Computed values

compound  system  functional  remark  formation energy (charge 0) [eV]  formation energy (charge -2) [eV]
interstitial O in amorphous InGaZnO4 of low density (4.75 g/cm³)  at a site where it rests at charge 0 as a peroxide ion, with O bonded to Ga at 1.91 Å, In at 2.21 Å, and O bonded to Zn at 2.06 Å, In at 2.22 Å, Fermi level at the conduction band minimum, against ½O2  DD-PBE0  a learned potential made the glass; not checked against measurements, and a related check on crystals missed; one site in one model  0.79  -2.61